r²SCAN+rVV10+SOC gives the Va_Ag[0] defect in SrAgSi in #194 (calculated in a cell of 24 atoms) a N(E) within ~0.4 eV of EF of 0.726 states/eV per atom.
SevenNet-0 (machine-learned potential) gives In2MnZr2Se6 in C2/m (remark: without LO-TO splitting) a highest Γ-point phonon frequency of 196 cm⁻¹.
hybrid DFT (HSE06) gives RuCo₂Ni (112̄0) in #160 (6.3 Å thick film) (remark: doubtful: the run may have ended in a false, metastable or unconverged electronic or spin state) a N(E) within ~0.2 eV of EF of 0.272 states/eV per atom, a spin polarisation in the vicinity of the Fermi level of -16.36 % and a largest local magnetic moment (spin contribution) of 2.241 Bohr magnetons.
hybrid DFT (HSE06) gives the Va_N[0] defect (site 2 of 2) in Ga₃N₂P in #146 (calculated in a cell of 24 atoms) a computed largest gap near EF of 1.076 eV and a computed HOMO-LUMO gap of 0.000 eV.
DFT (r2SCAN) predicts that Hf₃CoGa₃ (001) in #12 (12.4 Å thick film) has a work function of 4.2 eV.
DFT (r2SCAN) gives Ga2AlSb3 in P63mc a formation energy per atom of -0.2 eV/atom.
DFT (PBEsol) predicts that MgZn₂P₂ (112̄0) in #164 (3.9 Å thick film) has a specific surface energy of 0.8 J m-2.
hybrid DFT (HSE06) gives Hf₄CuSi in #124 a N(E) within ~0.4 eV of EF of 0.736 states/eV per atom.
DFT (r2SCAN) gives Zr₅TaAsN₅ in #1 (long dopant–dopant distance) a unit-cell parameter a of 6.526 angstrom, a unit-cell parameter b of 6.805 angstrom, a c-axis lattice parameter of 9.000 angstrom and a minimum As–As separation of 3.554 angstrom.
hybrid DFT (HSE06) predicts that Cd₂Hg₂STe₃ (112̄0) in #160 (11.2 Å thick film) has an E_vac − E_CBM of 4.3 eV.
BEEF-vdW gives the (100) surface of InMnF3 in Ama2 (6.1 Å film) (remark: not the ground state) an E_vac − E_CBM of 3.1 eV.
DFT (PBEsol) gives Rh₃Pd in #139 an average volume per atom of 14 Å3/atom.
LDA+U predicts that Np₄SO₃ in #221 has a largest local magnetic moment (spin contribution) of 3.511 Bohr magnetons.
DFT (r2SCAN) gives CsRb₃RhO₄ in #8 (remark: doubtful) a mh* (harmonic average over directions) of 4.929 m0.
DFT (PBEsol) predicts that ScHfBi in P4/nmm has a N(E) within ~0.4 eV of EF of 0.841 states/eV per atom.
SOGGA11 predicts that K substituting for La in CaLaSe2 in P4/mmm (6.25% K) has a N(E) within ~0.4 eV of EF of 0.346 states/eV per atom.